transition-state theory on ωB97M-V//r2SCAN+rVV10 run on α-cristobalite SiO2(101) surface with a single-silanol density of 4.9 nm⁻², reaction O-AlMe(OiPr)* + H2O + H2O → O-Al(OH)(OiPr)* + CH4 + H2O (co-reactant's ligand exchange; following O-H* + AlMe2(OiPr) → O-AlMe(OiPr)* + CH4; the grafted Al is bonded to one O and one OH of the surface), lateral cell area of 1.63 nm² (remark: r2SCAN+rVV10 missed its lab check on barriers) finished: log10(k/s⁻¹) from the adsorbed state at 100 °C = -3.8, log10(k/s⁻¹) from the adsorbed state at 200 °C = -0.4, log10(k/s⁻¹) from the adsorbed state at 300 °C = 1.8, log10(k/s⁻¹) from the adsorbed state at 400 °C = 3.3
RPBE//rev-vdW-DF2 run on an adlayer of atomic C on Rh(211), 1.07 nm² cell (remark: a forced packing, past saturation) finished: ΔEf per adsorbate at 16.9 nm^-2 vs. CH4(g) and H2(g), mean = 3.31 eV
rev-vdW-DF2 run on cyclo[CCHCHCHCH](ads) on W(110) (remark: this method missed its lab check) finished: energy of formation from CH4(g) and H2(g) = 3.96 eV
a collision-limit estimate on PBE0-D3(BJ) run on gas-phase reaction LaCp2(vinyl) → LaCp2 + vinyl (remark: not checked against measurements) finished: log10 of an upper bound on the high-pressure rate constant in s⁻¹ at 200 °C = -16.4, log10 of an upper bound on the high-pressure rate constant in s⁻¹ at 300 °C = -10.4, log10 of an upper bound on the high-pressure rate constant in s⁻¹ at 400 °C = -6.1